Calculated properties

compound & symmetry & system & theory & remark & hole effective mass (harmonic mean over directions) [m_e] \\
\hline
Lu4Si3GeO14 & No. 166 & - & mBJ & - & 1.789 \\
C10H10Br4N2Zn & No. 14 & on the lattice of C10H10Cl4N2Zn & r2SCAN+D3(BJ)-ATM & doubtful & 3.518 \\
MgCdHg2S4 & No. 160 & - & mBJ & - & 0.462 \\
Sr6TeS4Se & No. 12 & at 0.5 GPa & SCAN & - & 0.541 \\